DFT results

Calculations on CH<sub>3</sub>C adsorbed on N/Ti-terminated TiN(100) (1.07 nm² surface supercell) with rev-vdW-DF2 yield a work function for an areal density of 0.9 adsorbates per nm² of 3.26 eV, an average QTAIM (Bader) charge per adsorbate at 0.9 nm⁻² of -0.24 e, a work function for an areal density of 1.9 adsorbates per nm² of 3.33 eV, an average QTAIM (Bader) charge per adsorbate at 1.9 nm⁻² of -0.25 e, a work function for an areal density of 3.7 adsorbates per nm² of 3.37 eV and an average QTAIM (Bader) charge per adsorbate at 3.7 nm⁻² of -0.23 e.

With DFT (r2SCAN), we obtain for a freestanding [2-1-10]-oriented nanowire, 0.46 nm in diameter, of vanadium disilicide (VSi<sub>2</sub>) in No. 180 (6 atoms/cell, cell formula V<sub>2</sub>Si<sub>4</sub>) (remark: this method missed its lab check on elements' work functions; magnetic here, unlike the bulk, perhaps spuriously; counted from a Fermi level inside its gap) a Φ of 4.53 eV.

Calculations on an overlayer of PF<sub>3</sub> species on the NiSi(010) slab terminated by both Ni and Si atoms (bulk axes b < a < c) (1.16 nm² surface supercell) with rev-vdW-DF2 (remark: the surface itself rearranges) yield a work function for an areal density of 4.3 adsorbates per nm² of 5.40 eV, an average QTAIM (Bader) charge per adsorbate at 4.3 nm⁻² of -0.25 e, a work function for an areal density of 5.2 adsorbates per nm² of 5.39 eV and an average QTAIM (Bader) charge per adsorbate at 5.2 nm⁻² of -0.21 e.

With RPBE on rescaled r2SCAN geometries, we obtain for a freestanding [100]-oriented nanowire, 0.75 nm in diameter, of copper (Cu) in No. 225 (14 atoms per unit cell) (remark: this method missed its lab check on elements' work functions) a Φ of 3.94 eV.

With rev-vdW-DF2, we obtain for an adlayer of NH2 on Si-terminated C54-TiSi2(111) (1.36 nm² cell) (remark: the surface itself rearranges) a work function for an areal density of 2.9 adsorbates per nm² of 3.50 eV, an average QTAIM (Bader) charge per adsorbate at 2.9 nm⁻² of -0.75 e, a work function for an areal density of 5.9 adsorbates per nm² of 2.78 eV, an average QTAIM (Bader) charge per adsorbate at 5.9 nm⁻² of -0.77 e, a work function for an areal density of 10.3 adsorbates per nm² of 2.35 eV and an average QTAIM (Bader) charge per adsorbate at 10.3 nm⁻² of -0.77 e.

Calculations on an adlayer of Cp on Al/Co-terminated CoAl(110) (1.6 nm² cell) with rev-vdW-DF2 yield a work function for an areal density of 2.5 adsorbates per nm² of 3.88 eV, an average QTAIM (Bader) charge per adsorbate at 2.5 nm⁻² of -0.95 e, a work function for an areal density of 3.1 adsorbates per nm² of 3.80 eV, an average QTAIM (Bader) charge per adsorbate at 3.1 nm⁻² of -1.04 e, a work function for an areal density of 4.4 adsorbates per nm² of 4.03 eV and an average QTAIM (Bader) charge per adsorbate at 4.4 nm⁻² of -0.77 e.

With rev-vdW-DF2, we obtain for Br/Al<sub>3</sub>Ti(110) adlayer system with atomic Br on the Al termination (1.4 nm² surface supercell) (remark: lies above a mixture of thinner and denser layers in rev-vdW-DF2) a work function for an areal density of 5.7 adsorbates per nm² of 5.16 eV and an average QTAIM (Bader) charge per adsorbate at 5.7 nm⁻² of -0.76 e.

With r2SCAN+rVV10, we obtain for a pseudomorphic Rh film on Mo(110) (1 ML) an electron work function of 4.41 eV, a minimum first-layer–substrate Mo distance of 2.59 Å, a Bader charge per atom in the first layer of -0.40 e, a magnitude of the Hirshfeld spin moment per top-layer atom of 0.00 μB and an E<sub>d</sub> − E<sub>F</sub> of the surface layer of -1.86 eV.

Calculations on Si-terminated NbSi<sub>2</sub>(10-12) with an adlayer of CH<sub>3</sub> (1.53 nm² surface supercell) with rev-vdW-DF2 yield a work function for an areal density of 5.2 adsorbates per nm² of 3.63 eV and an average QTAIM (Bader) charge per adsorbate at 5.2 nm⁻² of -0.69 e.

Calculations on an adlayer of atomic Rh on Si-terminated MnP-type RhSi(011) (axes b < a < c) (1.58 nm² surface supercell) with rev-vdW-DF2 (remark: lies above a mixture of thinner and denser layers in rev-vdW-DF2) yield a work function for an areal density of 2.5 adsorbates per nm² of 4.73 eV, an average QTAIM (Bader) charge per adsorbate at 2.5 nm⁻² of -0.50 e, a work function for an areal density of 5.1 adsorbates per nm² of 4.65 eV and an average QTAIM (Bader) charge per adsorbate at 5.1 nm⁻² of -0.53 e.

Calculations on a pseudomorphic Os film on Cu(111) (1 ML) with r2SCAN+rVV10 yield an electron work function of 5.85 eV, a minimum first-layer–substrate Cu distance of 2.63 Å, a Bader charge per atom in the first layer of -0.12 e, a magnitude of the Hirshfeld spin moment per top-layer atom of 0.00 μB and an E<sub>d</sub> − E<sub>F</sub> of the surface layer of -1.97 eV.

Calculations on a pseudomorphic Ru film on Ir(100) (3 ML coverage) with r2SCAN+rVV10 yield an electron work function of 4.87 eV, a minimum first-layer–substrate Ir distance of 2.66 Å, a Bader charge per atom in the first layer of 0.13 e, a magnitude of the Hirshfeld spin moment per top-layer atom of 0.71 μB and an E<sub>d</sub> − E<sub>F</sub> of the surface layer of -1.46 eV.